PBE0 gives LuO$_{3}$Y [Pnma] (+3% (100) biaxial strain) a computed band gap of 6.4 eV.

r²SCAN predicts that HfLu$_{3}$N$_{4}$Sc [Cm] (applied [010]–[100] shear of +4.5%) has a density of states within about 0.2 eV of the Fermi level of 0.314 states/eV per atom, an energy relative to the unstrained cell of 9.529 meV/atom and a shear stress of 4.759 GPa.

SCAN gives Co$_{3}$Ni$_{3}$W$_{2}$ [R32] (+2.25% (0001) biaxial strain) a density of states within about 0.2 eV of the Fermi level of 0.687 states/eV per atom.

AM05 gives BaNb$_{4}$O$_{12}$Sr [P2/m] (+1.2% (100) biaxial strain) a computed smallest direct gap of 3.059 eV. In the lab, unstrained Ba0.5Sr0.5Nb2O6 (alloy, P4bm) shows a smallest direct gap of 4.4 eV (photoelectrolysis quantum efficiency).

r²SCAN gives Ba$_{2}$BiHf$_{2}$O$_{9}$Sc [Cmmm] a formation energy of -3.3 eV/atom.

PBEsol predicts that As$_{2}$CaNi$_{2}$ [P4/nmm] has a formation energy of -0.7 eV/atom.

PET-OMat-S+D3(BJ) (machine-learned potential) predicts that GaIn$_{3}$Se$_{2}$Te$_{2}$ [R3m] has an elastic constant C44 of 9.63 GPa and a Poisson's ratio (Hill average) of 0.280.

PET-MAD-S 1.6 (machine-learned potential) gives anti-K2NiF4-type Bi$_{2}$Ca$_{4}$O (uniaxial strain ε = +0.5% along [100]) an energy relative to the unstrained cell of 0.151 meV/atom and a uniaxial stress, positive in tension of 0.396 GPa.